DFT results

| crystal | symmetry | system | method | remark | cell spin magnetic moment [Bohr magnetons] | highest spin magnetic moment among all atomic sites [Bohr magnetons] |
|---|---|---|---|---|---|---|
| indium gallium nitride (In3Ga5N8) | No. 6 | neutral vacant indium site (site 1 of 3), 32-atom cell | DFT (PBEsol) | doubtful: the moment doesn't fit the electron count, so bands are partly filled on this k-mesh | 2.892 | 0.547 |
| chalcopyrite-type CuPN2 | - | platinum dopant on a copper site, 1 in 8 | DFT (r2SCAN) | - | 1 | 0.511 |